DFT results

magnesium zinc oxide MgZnO₂ (Pmc2₁), point defect Cᵢ, an ordered alloy; HSE06 (remark: this charge state isn't settled); shortest C–O separation, defect charge +4 1.27 Å; shortest C–O separation, defect charge +2 1.28 Å; shortest C–O separation, defect charge +1 1.20 Å; shortest C–O separation, defect charge 0 1.30 Å
Zn2SnO4 (P4122), C on Sn's site; r2SCAN; shortest C–O separation, defect charge 0 1.28 Å; C displacement from the ideal lattice site, charge state 0 1.17 Å